Ag2HgGeTe4 in I-42m, neutral Te vacancy; r2SCAN+rVV10; vacancy-induced Δμ_tot 0.00 μ_B